Computed values

| Crystal | Symmetry | Case | Functional | Result |
|---|---|---|---|---|
| Mg4Zr5 | I4/mmm | (100) surface, 9.4 Å film | HSE12s | E_vac − E_F 3.33 eV |
| monoclinic LaNdAl2O2Se4 | Cm, monoclinic | - | MACE-MPA-0 (machine-learned potential) | cell volume per atom 19.0 Å3/atom |